When PbTaSbO6 [F-43m] is calculated with PBE, the atomic volume is 14.2 A^3/atom.